First-principles data

FeB-type hafnium monosilicide, dilute Zn dopant; r2SCAN meta-GGA; heat of solution of zinc on the silicon sublattice: -0.15 eV; solution energy of Zn on the Si site at saturation: -0.05 eV; misfit volume of substitutional zinc on the silicon sublattice: 2.5 Å^3; solute–vacancy binding energy of Zn substituting for Si: -0.58 eV